{"formula": "ordered Mg₀.₂₅Cd₀.₇₅Se₀.₂₅Te₀.₇₅", "sg": "P3m1, #156", "case": "+1.5% strain applied along the [112̄0] axis", "xc": "GGA-PBEsol", "lowest q = 0 optical phonon frequency ν_opt (minus sign if imaginary) [1/cm]": 23.73}
{"formula": "Br1 Sc1 Te1", "sg": "C2/m, #12", "xc": "HSE06+D3(BJ)", "lowest q = 0 optical phonon frequency ν_opt (minus sign if imaginary) [1/cm]": 30.19}
{"formula": "PbZrO3", "sg": "R-3", "xc": "r²SCAN", "lowest q = 0 optical phonon frequency ν_opt (minus sign if imaginary) [1/cm]": 86.43}
{"formula": "epsilon-Au₃In", "case": "-1.5% equibiaxial strain in (001)", "xc": "MACE-MPA-0 (machine-learned potential)", "lowest q = 0 optical phonon frequency ν_opt (minus sign if imaginary) [1/cm]": 32.54}
{"formula": "Mg1 Rh2 W1", "sg": "P4/mmm, #123", "xc": "GGA-PBEsol", "lowest q = 0 optical phonon frequency ν_opt (minus sign if imaginary) [1/cm]": 137.9}
{"formula": "Al1 Pd3", "sg": "Pm3̄m, #221", "xc": "PET-OMat-S (machine-learned potential)", "lowest q = 0 optical phonon frequency ν_opt (minus sign if imaginary) [1/cm]": 113.2}
{"formula": "chalcopyrite CuGaS2", "sg": "I-42d", "case": "+0.75% biaxial strain in the (001) plane", "xc": "r²SCAN", "lowest q = 0 optical phonon frequency ν_opt (minus sign if imaginary) [1/cm]": 82.86}
{"formula": "Ag1 Li1 Pt1 Sb1", "sg": "F4̄3m, #216", "case": "cell parameters taken from PtPdAgSb", "xc": "GGA-PBEsol", "lowest q = 0 optical phonon frequency ν_opt (minus sign if imaginary) [1/cm]": 103.5}